Computed values

Q: What does a collision-limit estimate on CCSD(T)//PBE0-D3(BJ) give for the gas-phase reaction SiMe3(iPr) → SiMe3 + iPr (remark: not checked against measurements)?
A: The log₁₀ of the upper-bound high-pressure-limit rate coefficient in s⁻¹ at 200 °C is -19.3, the log₁₀ of the upper-bound high-pressure-limit rate coefficient in s⁻¹ at 300 °C is -12.5 and the log₁₀ of the upper-bound high-pressure-limit rate coefficient in s⁻¹ at 400 °C is -7.7.

Q: What does HSE06 ΔSCF on r²SCAN geometries give for Y on Si's site in diamond cubic Si (Fd-3m) (charge +1, atom: Y with 8 Si at 2.69 to 3.34 Å, part of the defect) (remark: such values missed their lab check, which had only other elements; one k-point can split like atoms by about 0.3 eV)?
A: The Y 3d core-level binding energy shift relative to substitutional Y on the Si site in charge state -1 is 0.50 eV.

Q: What does LDA give for layered hexagonal (held flat) ZnO with Mg on 66.7% of the cation sites (stress-free, one quasi-random Mg32Zn16O48 cell) (remark: not checked against measurements)?
A: The energy relative to the wurtzite phase is -34.2 meV per formula unit.

Q: What does RPBE//rev-vdW-DF2 give for the reaction AlH(N(CH3)3)* → Al(N(CH3)3)* + H* on Al-terminated Al3Ti(110) (remark: this method puts whole depositions too far uphill)?
A: The energy change of the surface reaction, each species adsorbed on its own is 0.11 eV.

Q: What does r²SCAN-D4//ωB97X-D3(BJ) give for the gas-phase reaction e + GeH(OH)<sub>2</sub> → OH⁺ + GeH(OH) + 2e (remark: not checked against measurements)?
A: The thermochemical threshold at 0 K is 15.86 eV.

Task: estimate the r²SCAN+rVV10 result for AlCl3 adsorbed on bare monoclinic WO3(001) (coverage 0.92 per nm², intact).
Answer: energy cost of deforming the surface to its adsorbed geometry 0.73 eV, E<sub>def</sub>(adsorbate) 0.66 eV, E<sub>int</sub> between the deformed adsorbate and surface -3.51 eV, nonlocal dispersion component of E<sub>ads</sub> -0.45 eV, change in zero-point vibrational energy on adsorption 0.04 eV and ω<sub>max</sub> of the adsorbate (harmonic) 587 1/cm

Q: What does PBE0-D3(BJ)//ωB97X-D3(BJ) give for the gas-phase electron-impact dissociative ionization e + Pt(C<sub>2</sub>H<sub>4</sub>)(CO)<sub>2</sub> → Pt(CO)<sub>2</sub>⁺ + C<sub>2</sub>H<sub>4</sub> + 2e (remark: not checked against measurements)?
A: The thermochemical threshold at 0 K is 10.23 eV.

Task: estimate the r²SCAN+rVV10 result for the reaction Si(nBu)(OH)3 → C4H11O3Si* + H* (by C-H scission; Si(nBu)(OH)3 = butyltrihydroxysilane) on clean Ru(0001) (surface cell area 1.01 nm²) (remark: not checked against measurements).
Answer: reaction energy from the separated reactants to the adsorbed products, with the surface annealed -2.15 eV

Q: What does rev-vdW-DF2 give for the reaction Si2H6* → 2 SiH3* on Si-terminated CoSi2(111) precovered with 16.1 Si per nm² (supercell area of 1.12 nm²) (remark: this method missed its lab check on clean surfaces' barriers)?
A: The barrier height from the adsorbed reactant to the transition state is 1.03 eV, the activation energy of the reverse reaction from the separately adsorbed products is 2.21 eV, the transition-state energy relative to the gas-phase reactant is 0.68 eV and the transition-state energy relative to that on the clean surface, both referenced to the gas phase is 0.28 eV.

Task: estimate the B3LYP-D4/C-PCM with no outer waters result for aqueous [Al(C2F3O2)(H2O)5]²⁺ (octahedral, singlet, ligand bound by 1 carboxyl O; ligand, in any protonation state: trifluoroacetate).
Answer: bond distance between the aluminum centre and the carboxyl O donor atom 1.867 Å, shortest Al–O<sub>w</sub> bond distance 1.895 Å and largest Al–O<sub>w</sub> bond distance 1.924 Å

Task: estimate the optB88-vdW//r²SCAN+rVV10 result for the reaction NH2* + aniline → NHPh* + NH3 on amorphous Si3N4 with 4.3 NH2 and 4.3 NH per nm² (1.16 nm² cell) (remark: not checked against measurements; its edge-sharing tetrahedra may be unusually reactive; one patch of a glass that a learned potential made; the slab has a lower form).
Answer: reaction energy from the separated reactants to the adsorbed products -0.87 eV, ΔE, separated reactants → separated products -0.33 eV and E<sub>des</sub> of the gaseous product 0.54 eV

Q: What does HSE06 (partly with r²SCAN force constants) + T-matrix give for Bi on Si's site in zinc-blende GeSi (F-43m) (ordered model, charge +1) (remark: not checked against measurements; from a small supercell, whose images affect the defect strongly; the real, disordered material conducts heat much less well)?
A: The ν<sub>res</sub> for phonon scattering is 1.8 THz.

Q: What does harmonic transition-state theory on optB88-vdW//rev-vdW-DF2 give for the reaction AlH2F* → AlHF* + H* on Al-terminated Al3Ta(110) (remark: the same calculation in rev-vdW-DF2 missed its lab check on barriers)?
A: The log10 k<sub>f</sub>(200 °C) in s⁻¹ is 6.4, the log10 k<sub>f</sub>(300 °C) in s⁻¹ is 7.7, the log10 k<sub>f</sub>(400 °C) in s⁻¹ is 8.7 and the log10 of the reactive uptake coefficient per gas-surface collision at T = 300 °C is 0.0.

Q: What does r²SCAN+rVV10//rev-vdW-DF2 give for the reaction Ni(tmeda)* → Ni(CH3N(CH3)CH2CHN(CH3)CH3)* + H* on Ni-terminated δ-Ni2Si(100) (axes b < a < c) (tmeda: tetramethylethylenediamine) (remark: this method puts whole depositions too far uphill)?
A: The energy change of the surface reaction, each species adsorbed on its own is 0.31 eV.

Task: estimate the r²SCAN+rVV10 result for the reaction H* + H* → H2(g) (recombinative desorption) at the two atoms of one dimer (Si-H and Si-H) on otherwise bare Si<sub>0.75</sub>Ge<sub>0.25</sub>(001)-2×1 surface, biaxially strained by −1.0% to match the in-plane lattice of Si (2.36 nm² supercell) (remark: one random arrangement of the alloy).
Answer: R(H-H) in the transition-state geometry, new bond 0.99 Å, R(Si-H) in the transition-state geometry, shorter of the two bonds broken 1.66 Å, TS bond length of the longer of the two Si–H bonds that are cleaved 2.04 Å and lower bound on the size of the imaginary frequency along the reaction coordinate at the TS 917 1/cm

Task: estimate the HISS result for a peroxo defect of charge +2 arising from hole self-trapping in noncrystalline In-Zn oxide (In:Zn molar ratio 1:3) (at most a few Å from an O site at E<sub>VBM</sub>, starting coordination 4 × Zn (r = 1.93, 1.96, 1.97, 2.01 Å)) (remark: a learned potential made the glass; not checked against measurements, and a related check on crystals missed; one site in one model).
Answer: E<sub>CBM</sub> - E(+2/0) 1.89 eV and E(+2/0) - E<sub>VBM</sub> 0.97 eV

Task: estimate the transition-state theory on HSE06-D3(BJ)//r²SCAN+rVV10 result for the reaction O-H* + MoO2Cl2 → O-MoO2Cl* + HCl at a full inhibitor layer of butyltrihydroxysilane (bound by Si(nBu)(OH)3 + H* → SiC4H11O2* + H2O; 2.8 per nm²) on amorphous SiO<sub>2</sub> with 4.1 OH per 100 Å² of surface (10 Pa gas pressure, 1.45 nm² cell) (remark: not checked against measurements; an unconfirmed saddle; one patch of a glass that a learned potential made; the slab has a lower form; with estimated vibrations).
Answer: log10(k/s⁻¹) from the adsorbed state at 400 °C 3.7

Task: estimate the PBE0-D3(BJ)//ωB97X-D3(BJ) result for the gas-phase ion-pair formation e⁻ + TiCpBr2 → TiBr2⁺ + Cp⁻ + e⁻ (remark: not checked against measurements).
Answer: thermochemical threshold at 0 K 10.22 eV

Task: estimate the LDA result for HfO<sub>2</sub> (polar orthorhombic, No. 29) doped with Lu and Ta on 12.5% and 12.5% of the cation sites respectively (zero stress, single Hf<sub>24</sub>Lu<sub>4</sub>Ta<sub>4</sub>O<sub>64</sub> SQS, single domain, axis 1 ∥ long axis, axis 3 ∥ P (fluorite reference)) (remark: not checked against measurements).
Answer: elastic constant C<sub>11</sub> 411 GPa, elastic constant C<sub>22</sub> 405 GPa, elastic constant C<sub>33</sub> 386 GPa, elastic constant C<sub>23</sub> 137 GPa, elastic constant C<sub>13</sub> 130 GPa and elastic constant C<sub>12</sub> 166 GPa

Q: What does HSE06 give for Si on Al's site next to interstitial N in wurtzite AlN (P63mc) (in its lowest form at each charge) (remark: not checked against measurements)?
A: The relaxation volume ΔV<sub>rel</sub> of the +1 charge state, Fermi energy at the valence band edge is 7.3 Å^3, the Ω<sub>rel</sub> for q = +1 with E<sub>F</sub> at the conduction-band minimum is 14.3 Å^3, the gradient of formation energy against tensile biaxial strain, (001) plane, charge +1, p-type limit (E<sub>F</sub> at VBM) is -115 meV/%, the strain derivative of the defect formation energy for uniaxial stress along [100] (tensile strain positive), charge state +1, E<sub>F</sub> at the VBM, minimum over defect orientations is -88 meV/% and the max. dE_f/dε over orientations (uniaxial stress ∥ [100], tensile ε > 0, q = +1, E<sub>F</sub> = E<sub>VBM</sub>) is 54 meV/%.

Q: What does r²SCAN-D4//rev-vdW-DF2 give for solid Sn(C6H11S)4 (C6H11S has SMILES [S-]C1CCCCC1) (molecular crystal, space group P42/n, Z = 2 in the primitive cell) (remark: the same calculation in rev-vdW-DF2 missed its lab check on differences between like compounds)?
A: The sublimation energy excluding zero-point and thermal contributions is 157.6 kJ/mol, the enthalpy change on sublimation at 298 K is 156.0 kJ/mol and the D4 dispersion contribution to the static sublimation energy is 112.6 kJ/mol.

Task: estimate the r²SCAN ΔSCF on r²SCAN+rVV10 geometries result for an F atom (bonded to Si of the surface) of reacted BF3 (split into BF2 (on Si) and F (on Si)) on bare NiSi(010), in the setting Pnma, whose b is the shortest axis (coverage 0.89 per nm²) (remark: its lab check passed, but had no case like this; the thin slab distorts; the surface is metastable, as it has a lower form; other products may be lower).
Answer: F 1s core-electron binding energy (CEBE) from E<sub>F</sub> on a scale anchored to one measured line 685.02 eV

Q: What does r2SCAN give for alumina (R-3c) (corundum-type, [0001] tensile loading, remaining stresses kept at zero)?
A: The effective elastic modulus of the slowest sound wave at tensile strain ε = 10% is 53.0 GPa and the effective elastic modulus of the slowest sound wave at tensile strain ε = 12.5% is 24.6 GPa.

Task: estimate the r2SCAN result for the CsCl-type NiAl(110) / 6.9 C atoms per nm² / CsCl-type NiAl(110) junction (listed from the bottom up, close-packed rows parallel) (remark: an idealized interface; a lower structure may exist).
Answer: average Bader charge per C atom in the interlayer -1.07 e, shortest carbon-aluminum distance 2.05 Å and shortest carbon-nickel distance 1.96 Å